First-principles data

DFT-r2SCAN run on NaLi5Cu4Be5Sn4SiS20(1 0 0) (I-4, tetragonal) finished: ionization energy = 5.6 eV
DFT-r2SCAN run on Pt2Zn (Pnma) finished: density = 17.25 g/cm³, energy above competing phases = 5 meV/atom, cohesive energy = 4.73 eV/atom, states at Fermi level = 0.48 per eV per atom